Computed values

γ-CuBr (F-43m) by HSE06 hybrid DFT → formation enthalpy -0.51 eV atom⁻¹; vs experiment: formation enthalpy = -104.6 kJ/mol (298 K)
wurtzite CdO (No. 186) by HSE06 hybrid DFT → formation enthalpy -1.02 eV atom⁻¹; vs experiment: CdO (fcc, Fm-3m): formation enthalpy = -258.2 kJ/mol (298 K)